Calculations on a neutral germanium vacancy (next to 2 Ge and 2 Si) in ordered Sn0.25Ge0.375Si0.375 [P1] (vs. pure elements, 32 atoms/cell) with GGA-PBE (remark: doubtful: it includes the strain energy of another functional's geometry) yield a defect formation energy of 1.4 eV.